DFT results

Formula, Space group, System, measured, Method, Calculated electronic band gap [eV]
GeRu₂O₆, "P3̄1m, #162", -, -, WC, 0.00
selenium (Se), "C222₁, #20", -, "Se (hexagonal (grey, metallic), P3121): band gap = 1.79 eV (300 K)", HSE06+D3, 2.22
L12 SnPt₃, "Pm3̄m, #221", -, -, r²SCAN, 0.00
BaSb₂Al₂O₇, "R32, #155", +1.2% [112̄0] uniaxial strain, -, TPSSh, 4.17
Ba₂SSe, "R3̄m, #166", -, -, PBEsol, 1.84
Ti₄FeZn, "P4/mmm, #123", -, -, AM05, 0.00
InB₃N₄, "Cm, #8", "+1% biaxial strain in (001), no Poisson relaxation", -, GW (G₀W₀@r²SCAN), 1.76
MgBe₃P₂N₆, "P1, #1", -, -, LDA, 4.65